First-principles data

Hf1 N4 Si2 in No. 9 / PBEsol / ρ<sub>calc</sub>: 6.513 g/cm³ / average nearest-neighbor distance: 1.761 angstrom / unit cell dimension a: 6.202 angstrom / cell length b: 9.590 angstrom / c: 5.681 angstrom / β (conventional cell): 118.7 deg
Co3 Fe3 Ge3 Li1 Si1 in No. 160 / PBE / ρ<sub>calc</sub>: 7.303 g/cm³ / average nearest-neighbor distance: 2.389 angstrom / unit cell dimension a: 4.974 angstrom / c: 19.01 angstrom / average bond length from Ge to its 6 closest atoms: 2.468 angstrom / average bond length from Si to its 6 closest atoms: 2.412 angstrom
Hf2Te3Se in P3m1 / PBE+D3(BJ) / ρ<sub>calc</sub>: 8.237 g/cm³ / average nearest-neighbor distance: 2.802 angstrom / unit cell dimension a: 3.832 angstrom / c: 12.98 angstrom / average bond length from Se to its 3 closest atoms: 2.668 angstrom / average bond length from Te to its 3 closest atoms: 2.870 angstrom
H6 Mg1 Rb2 Zn1 in No. 225 / PBEsol / ρ<sub>calc</sub>: 3.512 g/cm³ / average nearest-neighbor distance: 2.105 angstrom / unit cell dimension a: 7.960 angstrom / average bond length from Mg to its 6 closest atoms: 2.074 angstrom / average bond length from Zn to its 6 closest atoms: 1.906 angstrom